Calculated properties

## Bi4VTe7 (space group P-3m1)
r²SCAN+rVV10 results
cell volume per atom: 33.0 Å3/atom